DFT results

Ca5AgZn4 [P4/mmm] | DFT (r2SCAN) | 11 component of the elastic stiffness tensor in Voigt notation 56.5 GPa | 12 component of the elastic stiffness tensor in Voigt notation 29.0 GPa | 13 component of the elastic stiffness tensor in Voigt notation 27.0 GPa | 33 component of the elastic stiffness tensor in Voigt notation 57.1 GPa | 44 component of the elastic stiffness tensor in Voigt notation 27.9 GPa | 66 component of the elastic stiffness tensor in Voigt notation 31.7 GPa
CaCuP2O7 [P21/c] | DFT (r2SCAN) | 11 component of the elastic stiffness tensor in Voigt notation 137 GPa | 12 component of the elastic stiffness tensor in Voigt notation 56.1 GPa | 13 component of the elastic stiffness tensor in Voigt notation 44.2 GPa | 22 component of the elastic stiffness tensor in Voigt notation 162 GPa | 23 component of the elastic stiffness tensor in Voigt notation 41.4 GPa | 33 component of the elastic stiffness tensor in Voigt notation 120 GPa
MnTa2S6 [P-1] | r²SCAN+rVV10 | 11 component of the elastic stiffness tensor in Voigt notation 138 GPa | 12 component of the elastic stiffness tensor in Voigt notation 13.5 GPa | 13 component of the elastic stiffness tensor in Voigt notation 20.9 GPa | 22 component of the elastic stiffness tensor in Voigt notation 35.8 GPa | 23 component of the elastic stiffness tensor in Voigt notation 30.7 GPa | 33 component of the elastic stiffness tensor in Voigt notation 57.0 GPa
Sr2YAgSe4 [P2/m] | r²SCAN+rVV10 | 46 component of the elastic stiffness tensor in Voigt notation 8.5 GPa